Q: What does r2SCAN give for TaNbGaC (space group P63mc)?
A: The real part of the dielectric function at 633 nm is 7.5 and the imaginary part of the relative permittivity at 633 nm is 16.